Calculated properties

formula & case & functional & remark & C_Q (e²qQ/h) of ¹¹⁵In [MHz] \\
\hline
low-density a-InGaZnO$_4$ (ρ = 5.24 g/cm³) & In atom (bonded to 5 O at 2.09 to 2.22 Å), no defects, quench #4 & LAK on r2SCAN geometries & such values missed their lab check, which had only other elements; a learned potential made the glass & 220 \\